Calculated properties

| formula | space group | theory | result |
|---|---|---|---|
| tetragonal BaNi2As2 | I4/mmm | GGA-PBEsol | density of states at the Fermi level 0.742 states/eV per atom |
| HfTiN2 | P-3m1 | GGA-PBE | density of states at the Fermi level 0.409 states/eV per atom; mean Fermi velocity 4.090 10⁵ m/s |